Simulation summary

Within r²SCAN, an α-In2Se3-type monolayer of Al2SeTe2 (Te-Al-Se-Al-Te from the bottom) (in a form that is polar, but stacked as AbBaC, on the polar form's lattice) (remark: not checked against measurements) is found to have an energy relative to the polar form of 14.21 meV per 5-atom cell.
the metathesis reaction MoOF4 + Al(C2H5)3 → MoO(C2H5)F3 + Al(C2H5)2F in the gas phase was studied in ωB97X-D3(BJ), where its transition-state entropy at 298 K and 1 bar (relative to the separated reactants, singlet path, step 2 of 2) equals -187.0 J/(mol K) and its zero-point contribution to the transition-state enthalpy (relative to the separated reactants, singlet path, step 2 of 2) equals 7.3 kJ/mol.
Within PBEsol on HSE06 geometries, an O vacancy with added H (charge -1; 1.6 Å into the amorphous HfO2 from the interface; nearest its centre are H at 0.0 Å, Hf at 2.0 Å and Hf at 2.0 Å) in a stack of non-crystalline HfO2 layer over a non-crystalline SiO2 underlayer (remark: atoms' shifts narrowly missed their lab check; one small model of the interface; includes a wider rearrangement of the stack; atoms move off their sites) is found to have an initial-state Hf 4f binding-energy shift caused by the defect (mean over 2 atoms 2.0 Å from the defect's centre) of -0.32 eV, an initial-state O 1s binding-energy shift caused by the defect (one atom 2.3 Å from the defect's centre) of -0.30 eV, an initial-state O 1s binding-energy shift caused by the defect (one atom 2.5 Å from the defect's centre, the lower in value of 2 sorts there) of -0.50 eV, an initial-state O 1s binding-energy shift caused by the defect (one atom 2.5 Å from the defect's centre, the higher in value of 2 sorts there) of -0.26 eV, an initial-state Hf 4f binding-energy shift caused by the defect (one atom 2.7 Å from the defect's centre) of -0.16 eV and an initial-state O 1s binding-energy shift caused by the defect (mean over 2 atoms 2.7 Å from the defect's centre) of -0.31 eV.
Hf on C's site in C (Fd-3m) (charge -1, spin 1/2, about D2d symmetry, nucleus: C with 4 C at 1.54 to 1.55 Å, 4.37 Å from the atom with the most spin, mean of 8 alike) was studied in DD-PBE0 on HSE06 geometries, where its isotropic ¹³C hyperfine coupling a equals 8.79 MHz, its axial ¹³C hyperfine coupling b (A∥ = a + 2b) equals 0.44 MHz and its net spin on the atom (in its Voronoi cell) equals 0.005 electrons.